crystal & space group & case & theory & remark & result & measured \\
\hline
monoclinic Mo2NbS8W & Pm, #6 & 2D sheet, 1L & PBE+D3(BJ) & - & cleavage energy Ecl 0.6 J/m² & - \\
tetragonal ordered Hf0.5Ti0.5O2 & I41/a, #88 & - & DFT (PBEsol) & - & calculated band-gap energy 3.2 eV & Hf0.5Ti0.5O2 (orthorhombic, Pbcn): optical gap 3.42 eV (nanostructure, nanocrystalline sputtered film, allowed indirect transition, optical transmission) \\
Ag3Mg & - & (100) slab, thickness ≈ 8 Å, Ca substituted for the outermost Mg & DFT (PBEsol) & doubtful & DOS within ~0.2 eV of EF 0.388 states/eV per atom & - \\
orthorhombic ordered Sc0.6In0.2Al0.2N(010) & Imm2, #44 & 6.8 Å thick layer & PET-OMat-S (machine-learned potential) & - & γ_surf 1.0 J/m² & - \\